Simulation summary

wz-AlN with Hf and compensating vacancies on 6.25% and 2.08% of the cation lattice sites, respectively, (0001) monodomain film, in-plane biaxial strain -3%, a single quasi-random Al44Hf3N48 configuration / DFT-PBEsol (remark: the same calculation in r2SCAN+rVV10 missed its lab check) / effective thin-film piezoelectric coefficient d33,f (substrate-clamped, along the surface normal): 3.02 pm/V
w-AlN:Y with Y at 33.3% of cation sites, (0001) monodomain film, in-plane biaxial strain +1%, a single quasi-random Al32Y16N48 configuration / r2SCAN+rVV10 (remark: this method missed its lab check) / effective thin-film piezoelectric coefficient d33,f (substrate-clamped, along the surface normal): 10.32 pm/V